{"formula": "BeCdGe2As4", "sg": "I-4, No. 82", "case": "neutral Li in an interstitial position (Li(i)), simulation box of 32 atoms", "xc": "SG4", "theoretical E_LUMO − E_HOMO [eV]": 0.000}
{"formula": "TiCo2Al2", "sg": "I4mm, No. 107", "case": "(100) surface plane, 11.2 Å slab", "xc": "r2SCAN", "surface formation energy [J/m2]": 2.3}
{"formula": "Zr3RhGa5", "sg": "P-62m, No. 189", "case": "(10-10) surface plane, 17.2 Å slab", "xc": "PBEsol", "work function Φ [eV]": 3.6}
{"formula": "Be4Sn4P4BiSb3", "sg": "P1, No. 1", "xc": "HSE06", "average volume per atom [Å^3/atom]": 24}
{"formula": "BaPd2Al3", "sg": "P6/mmm, No. 191", "xc": "HSE06", "electronic DOS in a window of about ±0.4 eV centered on the Fermi energy [states/eV per atom]": 0.535}
{"formula": "Y8CoIn3", "sg": "P63mc, No. 186", "case": "neutral Co-on-In antisite (Co(In)), simulation box of 24 atoms", "xc": "r2SCAN", "average outward breathing displacement of the defect's nearest neighbours [Å]": -0.092, "maximum atomic displacement in the host lattice [Å]": 0.540}
{"formula": "SrRhNiGa2", "sg": "I-4m2, No. 119", "case": "(100) surface plane, 8.2 Å slab", "xc": "HSE06", "theoretical band gap [eV]": 0.0}
{"formula": "TaNb2Ag6", "sg": "R-3m, No. 166", "xc": "r²SCAN+D3(BJ)+SOC", "E_form [eV atom⁻¹]": 0.3}
{"formula": "InGa7P2As6", "sg": "Cm, No. 8", "case": "Bi-for-As substitution (Bi(As)) (site 3 of 6), site fraction 1/12", "xc": "PET-OMat-S (machine-learned potential)", "substitution energy [eV]": 1.1}
{"formula": "Zr3Mo3N4", "sg": "R32", "xc": "r2SCAN", "electronic DOS in a window of about ±0.4 eV centered on the Fermi energy [states/eV per atom]": 0.474}
{"formula": "Ni2SnAs", "sg": "Pmmn, No. 59", "case": "(001) surface plane, 6.5 Å slab", "xc": "HSE06", "remark": "doubtful", "electronic DOS in a window of about ±0.2 eV centered on the Fermi energy [states/eV per atom]": 0.341}
{"formula": "Ba2NiBiO6", "sg": "I4/mmm, No. 139", "xc": "PBEsol", "average volume per atom [Å^3/atom]": 13}